NH2/NH-terminated a-Si3N4 (4.3 NH2 nm⁻², 4.3 NH nm⁻²), B atom (in B2H6; bonded to 4 H) of reacted B2H6 (rearranged), θ = 0.86 nm⁻²
functional: r²SCAN+rVV10
remark: one small patch, and a learned potential made the glass; the surface is metastable, as it has a lower form; other products may be lower
shortest bond length B-H: 1.20 Å
longest bond length B-H: 1.32 Å
height above the adsorbate-free surface's top heavy atom: 1.1 Å